Calculated properties

| Crystal | Space group | Functional | Mean Pd–neighbor distance (12 nearest neighbors) [Å] |
|---|---|---|---|
| Pt<sub>2</sub>Pd<sub>3</sub> | C2/m, monoclinic | PBEsol | 2.749 |
| Fe<sub>8</sub>Co<sub>4</sub>NiPd<sub>3</sub> | Pmm2, orthorhombic | PBEsol | 2.577 |